Computed values

Within r2SCAN+rVV10, one Zn atom on free-standing monolayer 1H-MoTe2 with one Mo vacancy (remark: not checked against measurements) is found to have a through-plane migration barrier across the sheet from the deepest site of 2.21 eV.